Hf$_{6}$SnSiO$_{16}$ (No. 12)
functional: HSEsol
remark: doubtful: it includes the strain energy of another functional's geometry
mixing energy relative to Hf$_{3}$SiO$_{8}$ and Hf$_{3}$SnO$_{8}$ in the C2/m structure: 21.75 meV atom⁻¹